Computed values

formula, symmetry, theory, remark, result
K1 Na1 O6 Ta2, Fm-3m, MACE-MPA-0 (machine-learned potential), without LO-TO splitting, highest zone-center phonon 913 cm⁻¹
At2 Ca2 Cl1 F1, P-4m2, HSE06+D3, -, highest zone-centre vibration of the computed cell 290.0 cm⁻¹